Within vdW-DF-cx, the lanthanum iridium hydride LaIrH$_6$ [R$\bar{3}$m] is found to have a Debye temperature (elastic) of 404.3 K.